First-principles data

GdO3V (#62) was studied in r2SCAN+U, where its average linear thermal expansion coefficient at room temperature equals 7.1 ppm/°C, its mean αL (300–1000 K) equals 8.4 ppm/°C, its fully quasi-harmonic thermal expansion coefficient at room temperature equals 7.3 ppm/°C, its mean Gruneisen coefficient γ(300 K) equals 1.44, its (∂P/∂T)_V at room temperature equals 4.0 MPa/K and its zero-point volume expansion equals 0.66 % of volume. Within r2SCAN + SOC, p-type conduction in CdCu2O4 (#141) (remark: The undoped crystal's own electrons and holes change the coefficient by 10 μV/K or more up to 10¹⁹ per cm³ at 600 K and up to 10²⁰ at 900 K, and the second set's often at heavier doping and lower temperature too. Those values, of which some even have their sign reversed, hang on the gap, and on giving electrons and holes the same relaxation time. r2SCAN usually makes a gap too narrow. HSE06 gives these bands a gap of 2.40 eV) is found to have a maximum power factor divided by relaxation time at room temperature of 29 ×10¹⁰ W/(m K² s), a maximum power factor divided by relaxation time at 600 K of 47 ×10¹⁰ W/(m K² s) and a maximum power factor divided by relaxation time at 900 K of 52 ×10¹⁰ W/(m K² s). Within r2SCAN + SOC, Cu2HfP2 (#164) (remark: The undoped crystal's own electrons and holes change the coefficient by 10 μV/K or more up to 10²¹ per cm³ at 300 K, up to 10²¹ at 600 K and up to 10²¹ at 900 K, and the second set's often at heavier doping and lower temperature too. Those values, of which some even have their sign reversed, hang on the overlap, and on giving electrons and holes the same relaxation time. r2SCAN can close a real gap) is found to have an intrinsic thermopower at room temperature of -3 uV/K, an intrinsic thermopower at 600 K of -4 uV/K and an intrinsic thermopower at 900 K of -4 uV/K. Y3NbO7 (C2221) was studied in DFT-r2SCAN, where its formation energy relative to the convex hull equals 7 meV per atom, its cohesive energy of the solid equals 7.16 eV atom⁻¹ and its crystal density equals 5.35 g/cm^3. CuInMo2O8 (#15) was studied in HSE06 + SOC, where its undoped Seebeck coefficient at 600 K in the density-of-states scattering model equals -614 uV/K and its undoped Seebeck coefficient at 900 K in the density-of-states scattering model equals -416 uV/K. zinc-blende BP (F-43m) was studied in DFT-r2SCAN, where its Fröhlich coupling constant αh equals 0.0080 and its Fröhlich α for electrons equals 0.0076. Within HSE06 + SOC, conduction-band electrons in PSe4Y (#2) is found to have a thermoelectric power (TEP) at 900 K with doping of 1e+18 per cubic centimetre of -666 uV/K, a thermoelectric power (TEP) at 900 K with doping of 1e+19 per cubic centimetre of -468 uV/K, a thermoelectric power (TEP) at 900 K with doping of 1e+20 per cubic centimetre of -273 uV/K and a thermoelectric power (TEP) at 900 K with doping of 1e+21 per cubic centimetre of -104 uV/K. Within r2SCAN + SOC, electrons in KZnPO4 (Pna21) is found to have a thermoelectric power (TEP) at 600 K with doping of 1e+18 per cubic centimetre of -494 uV/K, a thermoelectric power (TEP) at 600 K with doping of 1e+19 per cubic centimetre of -298 uV/K and a thermoelectric power (TEP) at 600 K with doping of 1e+20 per cubic centimetre of -124 uV/K. Within DFT-r2SCAN, aluminate sodalite Al6Ca4O12S is found to have a largest thickness-shear coupling k² of 8.3 %, a maximum e31,f of a clamped film of 0.54 C m⁻² and a maximum thin-film energy harvesting figure of merit of 4.4 GPa. Within DFT-r2SCAN, BaMg2Ge2 (I4/mmm) is found to have a root-mean-square displacement of Ba along one axis at 0 K of 0.040 angstrom, a root-mean-square displacement of Mg along one axis at 0 K of 0.059 angstrom and a root-mean-square displacement of Ge along one axis at 0 K of 0.045 angstrom. Within r2SCAN + SOC, p-type conduction in Se2Th (#62) (remark: The undoped crystal's own electrons and holes change the coefficient by 10 μV/K or more up to 10¹⁸ per cm³ at 900 K, and the second set's often at heavier doping and lower temperature too. Those values hang on the gap, and on giving electrons and holes the same relaxation time. r2SCAN usually makes a gap too narrow. HSE06 gives these bands a gap of 1.03 eV) is found to have a maximum PF/τ at room temperature with a Seebeck coefficient of at least 100 μV/K in magnitude of 6.5 ×10¹⁰ W/(m K² s). Within DFT-r2SCAN, Sr2BN2I (P21/m) (at 300 K) is found to have a 50% thermal conductivity accumulation frequency at 100 nm grain size of 52 cm-1 and a 90% thermal conductivity accumulation frequency at 100 nm grain size of 152 cm-1.